Calculated properties

| crystal | system | method | remark | result |
|---|---|---|---|---|
| the reaction SiH2Cl2* → SiH2Cl* + Cl* on Si-terminated TaSi2(10-12) precovered with 17.7 Ta per nm² | 1.53 nm² cell | harmonic transition-state theory on optB88-vdW//rev-vdW-DF2 | the same calculation in rev-vdW-DF2 missed its lab check on clean surfaces' barriers; the layer has a lower arrangement that the search missed; the surface itself rearranges; further bonds break past the saddle | log10 of the reaction probability per collision from the gas (300 °C) 0.0 |
| HCOOH* → HCO* + OH* on CH2CHCHCH2-precovered Ru(0001) (2.0 CH2CHCHCH2/nm²) | 1.02 nm² cell | harmonic transition-state theory on optB88-vdW//rev-vdW-DF2 | the same calculation in rev-vdW-DF2 missed its lab check on clean surfaces' barriers; any barrier to entering the layer is left out | log10 of the reaction probability per collision from the gas (300 °C, if the layer doesn't block it) 0.0 |
| elementary step N2H4* → NH2NH* + H* on (CH3)3CN-covered Mo(110) with 2.9 preadsorbed (CH3)3CN per nm² | 1.75 nm² cell | harmonic transition-state theory on optB88-vdW//rev-vdW-DF2 | the same calculation in rev-vdW-DF2 missed its lab check on clean surfaces' barriers; any barrier to entering the layer is left out | log10 of the reaction probability per collision from the gas (300 °C, if the layer doesn't block it) 0.0 |
| decomposition of surface-bound SiCl4 to surface-bound SiCl3 and Cl on Si-terminated Mo3Si(110) bearing an Cl precoverage of 4.4 per nm² | 1.35 nm² cell | harmonic transition-state theory on RPBE//rev-vdW-DF2 | any barrier to entering the layer is left out; DFT didn't follow the whole path | log10 of the reaction probability per collision from the gas (300 °C, if the layer doesn't block it) -13.8 |
| reaction Co(CH2CHCH2)(CO)3* → Co(CO)3* + CH2CHCH2* on Co/Si-terminated CoSi(100) precovered with 2.6 N(CH3)2 per nm² | 1.56 nm² cell | harmonic transition-state theory on RPBE//rev-vdW-DF2 | the path may rise further; only an estimate, as no saddle converged; may be too fast, as any rise to the separated fragments isn't counted; further bonds break past the saddle | log10 of the reaction probability per collision from the gas (300 °C, if the layer doesn't block it) -14.9 |
| reaction Sc(Me-amd)Cp2* → Sc(cyclo[CCHCHCHCH])(Me-amd)(Cp)* + H* on Sc/Si-terminated ScSi(010) (axes c < a < b) | Me-amd: N,N'-dimethylacetamidinate | harmonic transition-state theory on RPBE//rev-vdW-DF2 | - | log10 of the reaction probability per collision from the gas (300 °C) -16.2 |
| decomposition of Ni(CH2CHCH2)2* to Ni(CH2CHCH2)* + CH2CHCH2* on CH2CHCH2-covered Al/Ni-terminated NiAl(110) at 2.1 CH2CHCH2/nm² | 0.94 nm² cell | harmonic transition-state theory on RPBE//rev-vdW-DF2 | may be too fast, as any rise to the separated fragments isn't counted | log10 of the reaction probability per collision from the gas (300 °C, if the layer doesn't block it) -16.5 |
| dissociation of adsorbed AlHF2 into adsorbed AlHF and F on Ir(111) | - | harmonic transition-state theory on RPBE//rev-vdW-DF2 | no saddle was found on the path | log10 of the reaction probability per collision from the gas (300 °C) 0.0 |